Calculated properties

According to rev-vdW-DF2 on r2SCAN+rVV10 geometries, one Re atom on free-standing pristine graphene (remark: the same calculation in r2SCAN+rVV10 missed its lab check; a second code binds it more weakly) has a depth of the deepest binding site below the free-atom energy (positive if bound) of 0.05 eV and a penetration transition-state energy vs. free atom of 5.11 eV.
According to r2SCAN+rVV10, an Mn atom adsorbed on free-standing graphene containing a divacancy with 4 O-for-C substitutions around its edge (remark: this method missed its lab check) has a depth of the deepest binding site below the free-atom energy (positive if bound) of 1.15 eV, a penetration transition-state energy vs. free atom of -0.06 eV, a ΔE at the most stable site vs. bulk Mn of 2.30 eV, an energy of the penetration transition state referenced to bulk Mn of 3.39 eV, an energy at the global minimum site vs. adatom on the pristine sheet of -0.74 eV and an energy difference between the penetration transition state and an adatom on the pristine sheet, positive if the transition state is higher of 0.35 eV.
According to r2SCAN+rVV10, isolated V atom on substrate-free 1H-WSe₂ single layer with a through-thickness Se divacancy, one Se atom missing from each face at the same lateral site (remark: this method missed its lab check) has a depth of the deepest binding site below the free-atom energy (positive if bound) of 3.46 eV, a penetration transition-state energy vs. free atom of -1.48 eV, a ΔE at the most stable site vs. bulk V of 1.45 eV, an energy of the penetration transition state referenced to bulk V of 3.43 eV, an energy at the global minimum site vs. adatom on the pristine sheet of -1.92 eV and an energy difference between the penetration transition state and an adatom on the pristine sheet, positive if the transition state is higher of 0.06 eV.
According to rev-vdW-DF2 on r2SCAN+rVV10 geometries, Mg adatom on free-standing 1L 1H-WSe₂ with a V_W + 3V_Se defect complex of adjacent sites, cut from the upper face (remark: the same calculation in r2SCAN+rVV10 missed its lab check) has a depth of the deepest binding site below the free-atom energy (positive if bound) of 2.26 eV, a penetration transition-state energy vs. free atom of -1.86 eV, an energy at the global minimum site vs. adatom on the pristine sheet of -2.01 eV and an energy difference between the penetration transition state and an adatom on the pristine sheet, positive if the transition state is higher of -1.61 eV.
At the r2SCAN+rVV10 level, one Pd atom on free-standing graphene with a four-atom hole (one C and its three neighbours) whose 6 rim atoms each carry one H (remark: this method missed its lab check) shows a depth of the deepest binding site below the free-atom energy (positive if bound) of 2.31 eV, a penetration transition-state energy vs. free atom of -1.83 eV, a ΔE at the most stable site vs. bulk Pd of 2.13 eV, an energy of the penetration transition state referenced to bulk Pd of 2.61 eV, an energy at the global minimum site vs. adatom on the pristine sheet of -0.79 eV and an energy difference between the penetration transition state and an adatom on the pristine sheet, positive if the transition state is higher of -0.31 eV.
At the RPBE on r2SCAN+rVV10 geometries level, one Pd atom on free-standing monolayer 1H-MoS2 with a vacancy of one Mo and three of its S neighbours (cut from the upper face) (remark: the same calculation in r2SCAN+rVV10 missed its lab check) shows a depth of the deepest binding site below the free-atom energy (positive if bound) of 3.74 eV, a penetration transition-state energy vs. free atom of -2.98 eV, an energy at the global minimum site vs. adatom on the pristine sheet of -2.22 eV and an energy difference between the penetration transition state and an adatom on the pristine sheet, positive if the transition state is higher of -1.46 eV.
At the RPBE on rescaled r2SCAN geometries level, the interstitial O-O pair in copper (space group Fm3̄m) (cell with 108 lattice sites, solute–solute distance 3.73 Å, 1 bridging host atom, both O atoms 6-fold coordinated to Cu) (remark: not checked against measurements) shows a pair binding energy (positive when binding is favorable) of -0.065 eV.
According to r2SCAN+rVV10, lone rhodium adatom on suspended monolayer 1H-MoSe₂ with a molybdenum monovacancy (remark: this method missed its lab check) has a depth of the deepest binding site below the free-atom energy (positive if bound) of 8.90 eV, a penetration transition-state energy vs. free atom of -4.76 eV, a ΔE at the most stable site vs. bulk Rh of -3.11 eV, an energy of the penetration transition state referenced to bulk Rh of 1.03 eV, an energy at the global minimum site vs. adatom on the pristine sheet of -6.20 eV and an energy difference between the penetration transition state and an adatom on the pristine sheet, positive if the transition state is higher of -2.06 eV.
At the r2SCAN+rVV10 level, one Zn atom on free-standing monolayer 1H-WS2 with one S vacancy in the upper face (remark: this method missed its lab check) shows a depth of the deepest binding site below the free-atom energy (positive if bound) of 0.61 eV, a penetration transition-state energy vs. free atom of 4.99 eV, a ΔE at the most stable site vs. bulk Zn of 1.08 eV, an energy of the penetration transition state referenced to bulk Zn of 6.68 eV, an energy at the global minimum site vs. adatom on the pristine sheet of -0.44 eV and an energy difference between the penetration transition state and an adatom on the pristine sheet, positive if the transition state is higher of 5.16 eV.
At the rev-vdW-DF2 on r2SCAN+rVV10 geometries level, one Li atom on free-standing monolayer 1H-WS2 with one W vacancy (remark: the same calculation in r2SCAN+rVV10 missed its lab check) shows a depth of the deepest binding site below the free-atom energy (positive if bound) of 4.11 eV, a penetration transition-state energy vs. free atom of -3.37 eV, an energy at the global minimum site vs. adatom on the pristine sheet of -2.82 eV and an energy difference between the penetration transition state and an adatom on the pristine sheet, positive if the transition state is higher of -2.08 eV.
According to rev-vdW-DF2 on r2SCAN+rVV10 geometries, one Cl atom on free-standing graphene with a six-atom hole (one ring) whose 6 rim atoms each carry one H (remark: barely checked against measurements) has an E(host) + E(free atom) − E(host + atom) at the lowest-energy site of 1.73 eV and an energy relative to ½ Cl2 (at its deepest site) of -0.31 eV.
According to HSE06+rVV10 on r2SCAN+rVV10 geometries, one Ir atom on free-standing monolayer h-BN with a V_B + 3 O complex (single B vacancy, 3 rim atoms replaced by O) (remark: the same calculation in r2SCAN+rVV10 missed its lab check) has a depth of the deepest binding site below the free-atom energy (positive if bound) of 1.21 eV, a penetration transition-state energy vs. free atom of 0.56 eV, an energy at the global minimum site vs. adatom on the pristine sheet of -0.31 eV and an energy difference between the penetration transition state and an adatom on the pristine sheet, positive if the transition state is higher of 1.46 eV.
At the r2SCAN+rVV10 level, one Zn adatom on free-standing monolayer 1H-MoS₂ with three vacant S columns around one ring (remark: this method missed its lab check) shows a depth of the deepest binding site below the free-atom energy (positive if bound) of 2.21 eV, a penetration transition-state energy vs. free atom of -0.53 eV, a ΔE at the most stable site vs. bulk Zn of -0.52 eV, an energy of the penetration transition state referenced to bulk Zn of 1.15 eV, an energy at the global minimum site vs. adatom on the pristine sheet of -2.02 eV and an energy difference between the penetration transition state and an adatom on the pristine sheet, positive if the transition state is higher of -0.34 eV.
At the HSE06+rVV10 on r2SCAN+rVV10 geometries level, one Ga atom on free-standing monolayer 1T-HfS2 with one S vacancy in the upper face (remark: the same calculation in r2SCAN+rVV10 missed its lab check) shows a depth of the deepest binding site below the free-atom energy (positive if bound) of 2.52 eV, a penetration transition-state energy vs. free atom of 0.12 eV, an energy at the global minimum site vs. adatom on the pristine sheet of -0.32 eV and an energy difference between the penetration transition state and an adatom on the pristine sheet, positive if the transition state is higher of 2.33 eV.
At the rev-vdW-DF2 on r2SCAN+rVV10 geometries level, a single Ni atom on unsupported pristine monolayer hexagonal BN at 6% equibiaxial tensile strain (remark: the same calculation in r2SCAN+rVV10 missed its lab check) shows a depth of the deepest binding site below the free-atom energy (positive if bound) of 1.54 eV and a penetration transition-state energy vs. free atom of 0.70 eV.
According to rev-vdW-DF2 on r2SCAN+rVV10 geometries, one H atom on free-standing pristine monolayer h-BN (remark: barely checked against measurements) has an E(host) + E(free atom) − E(host + atom) at the lowest-energy site of 0.07 eV and an energy relative to ½ H2 (at its deepest site) of 2.35 eV.